[r²SCAN] Ti2Nb2AgCu5 in P4mm: volume = 14.6 Å³ per atom
[r²SCAN+D3(BJ)] Hf2SnS4Se2 in P-3m1: energy of formation = -1.39 eV per atom
[GGA-PBEsol] BaSBr in Immm: energy of formation = -1.91 eV per atom
[SevenNet-0 (machine-learned potential)] SrCu3Al2 in P6/mmm: energy of formation = -0.25 eV per atom